DFT results

B2 RuGa by r2SCAN-L -> D(E) averaged from about 0.4 eV below to about 0.4 eV above E_F 0.865 states/eV per atom
NiAs-type aluminium arsenide [P63/mmc, No. 194] by r2SCAN meta-GGA (remark: doubtful) -> D(E) averaged from about 0.4 eV below to about 0.4 eV above E_F 0.215 states/eV per atom
Ti3W3Al2C4 [P3m1, No. 156] by r2SCAN meta-GGA -> D(E) averaged from about 0.4 eV below to about 0.4 eV above E_F 0.369 states/eV per atom
Al5InAs6 [P-31m, No. 162] by HSE06 hybrid DFT -> D(E) averaged from about 0.4 eV below to about 0.4 eV above E_F 0.246 states/eV per atom, Γ-point frequency of the computational cell's topmost phonon branch 367.3 cm^-1, energy relative to the composition-weighted average of AlAs and InAs in their P63/mmc forms 34.89 meV/atom
LaCoAgSi2 [F222, No. 22] by r2SCAN meta-GGA -> D(E) averaged from about 0.4 eV below to about 0.4 eV above E_F 0.343 states/eV per atom, degree of spin polarisation around E_F -9.36 %, Γ-point frequency of the computational cell's topmost phonon branch 371.9 cm^-1, maximum local spin moment 1.694 μ_B, energy relative to the composition-weighted average of LaAg2Si2 and LaCo2Si2 in their I4/mmm forms 89.41 meV/atom
ZnGaSnSb3 [Imm2] by DFT (PBEsol) (remark: doubtful) -> D(E) averaged from about 0.4 eV below to about 0.4 eV above E_F 0.107 states/eV per atom
Cr2IrRh [P4/mmm, No. 123] by DFT (PBEsol) -> D(E) averaged from about 0.4 eV below to about 0.4 eV above E_F 1.066 states/eV per atom, Γ-point frequency of the computational cell's topmost phonon branch 253.3 cm^-1
SrCu2O3 [Pmmn, No. 59], -1.5% uniaxial strain along [001] by optB86b-vdW -> D(E) averaged from about 0.4 eV below to about 0.4 eV above E_F 0.303 states/eV per atom
germanium diphosphide [Pa-3, No. 205] by LDA+SOC -> D(E) averaged from about 0.4 eV below to about 0.4 eV above E_F 0.274 states/eV per atom
Zr2Se3Te [P-6m2], on the lattice of Nb2Se3Te by rVV10 -> D(E) averaged from about 0.4 eV below to about 0.4 eV above E_F 0.588 states/eV per atom
ZrV5N6 [P-3m1], on the lattice of ZrTi5N6 by HSE06 hybrid DFT -> D(E) averaged from about 0.4 eV below to about 0.4 eV above E_F 0.605 states/eV per atom
TaW2Nb [Immm] by WC -> D(E) averaged from about 0.4 eV below to about 0.4 eV above E_F 0.752 states/eV per atom
FeGa2Se4 [I-42m] by DFT-LDA -> D(E) averaged from about 0.4 eV below to about 0.4 eV above E_F 0.454 states/eV per atom, maximum local spin moment 2.990 μ_B
Y6CoO12 [R-3, No. 148], on the lattice of Sc6CoO12 by HSE06 hybrid DFT -> D(E) averaged from about 0.4 eV below to about 0.4 eV above E_F 0.148 states/eV per atom, degree of spin polarisation around E_F -97.44 %
Ti10CdIn [C2/m] by HSE06 hybrid DFT -> D(E) averaged from about 0.4 eV below to about 0.4 eV above E_F 0.814 states/eV per atom, Hill-averaged shear modulus G_H 58.68 GPa, Young's modulus (Voigt–Reuss–Hill average) 150.3 GPa, Γ-point frequency of the computational cell's topmost phonon branch 282.9 cm^-1, energy relative to the composition-weighted average of Ti5In and Ti5Cd in their Cmmm forms -5.046 meV/atom, ν (Hill average) 0.281
VZr2Se6 [P-31m, No. 162] by rVV10 -> D(E) averaged from about 0.4 eV below to about 0.4 eV above E_F 0.487 states/eV per atom, degree of spin polarisation around E_F 70.28 %, Hill-averaged shear modulus G_H 20.43 GPa, Young's modulus (Voigt–Reuss–Hill average) 51.95 GPa, elastic tensor component C11 96.99 GPa, elastic tensor component C12 25.72 GPa
TiVRu2 [P4/mmm, No. 123] by DFT-LDA -> D(E) averaged from about 0.4 eV below to about 0.4 eV above E_F 1.140 states/eV per atom, energy relative to the composition-weighted average of VRu and TiRu in their Pm-3m forms 7.862 meV/atom
Ir2CdGa [Cmmm, No. 65] by r2SCAN+SOC -> D(E) averaged from about 0.4 eV below to about 0.4 eV above E_F 0.423 states/eV per atom
Mn3CoRu5Bi3 [Imm2, No. 44] by DFT (PBEsol) -> D(E) averaged from about 0.4 eV below to about 0.4 eV above E_F 0.562 states/eV per atom, degree of spin polarisation around E_F 71.53 %, Γ-point frequency of the computational cell's topmost phonon branch 222.3 cm^-1, maximum local spin moment 3.613 μ_B, energy relative to the composition-weighted average of MnRu2Bi and MnCo2Bi in their Fm-3m forms 5.471 meV/atom
germanium disulphide [Pa-3, No. 205] by DFT-LDA -> D(E) averaged from about 0.4 eV below to about 0.4 eV above E_F 0.415 states/eV per atom
Cr6Al2GaC3 [C2/m] by PBEsol+SOC -> D(E) averaged from about 0.4 eV below to about 0.4 eV above E_F 0.884 states/eV per atom, maximum local spin moment 0.694 μ_B, magnitude of the largest atomic orbital magnetic moment 0.006 μ_B
IrPt4 [I4/m, No. 87] by OFR2 -> D(E) averaged from about 0.4 eV below to about 0.4 eV above E_F 1.388 states/eV per atom
ordered Ti3Te0.5Se1.5 [Amm2, No. 38] by rVV10 -> D(E) averaged from about 0.4 eV below to about 0.4 eV above E_F 0.733 states/eV per atom, Hill-averaged shear modulus G_H 33.03 GPa, Young's modulus (Voigt–Reuss–Hill average) 82.09 GPa, Γ-point frequency of the computational cell's topmost phonon branch 313.8 cm^-1, energy relative to the composition-weighted average of Ti3Te2 and Ti3Se2 in their I4/mmm forms 4.719 meV/atom, ν (Hill average) 0.242
CsCl-type CaPd by DFT-LDA -> D(E) averaged from about 0.4 eV below to about 0.4 eV above E_F 0.366 states/eV per atom